Computed values

At the PBEsol level, kyanite (Al2SiO5) (uniaxial strain ∥ [100]: -2.4%) shows an effective mass of electrons of 0.41 m_0. According to LDA, Pb4Bi4Se5Te5 [Pm] has an effective mass of electrons of 0.15 m_0. At the PBEsol level, Mg2ZrSiO6 [R3] shows an effective mass of electrons of 1.63 m_0. At the r²SCAN+rVV10 level, carbonyl sulphide (COS) [R3m] ((10-10) biaxial strain, ε = +1%) shows an effective mass of electrons of 1.58 m_0.